Calculated properties

w-aluminium nitride, complex formed by scandium incorporated on the aluminum sublattice and germanium incorporated on the aluminum sublattice, charge 0, spin 1/2, about C1 symmetry, nucleus: N with 3 Al at 1.88 to 1.92 Å and 1 Ge at 1.93 Å, 1.93 Å from the atom with the most spin / r2SCAN on HSE06 geometries (remark: this charge is never the stable one; in a test radical the isotropic part was over 25% off the all-electron value) / isotropic ¹⁴N hyperfine coupling a 56.5 MHz / axial ¹⁴N hyperfine coupling b (A∥ = a + 2b) 4.88 MHz